Compound  Symmetry  Functional  Mean distance from the Sr site to its 20 nearest neighbours [Å]
SrScGa8  C2/m  PBEsol  3.526